Sc2Pd6Al (R-3m) by r2SCAN => 3d orbital population per Sc atom (occupied states) 1.6, occupied Sc 3d band center relative to the Fermi level -2.50 eV, 4d orbital population per Pd atom (occupied states) 9.4, occupied Pd 4d band center relative to the Fermi level -3.21 eV, 3p orbital population per Al atom (occupied states) 2.1, occupied Al 3p band center relative to the Fermi level -3.67 eV
Ra2Cu2O3 (C2/m) by r2SCAN => volume per atom 22.7 Å³/atom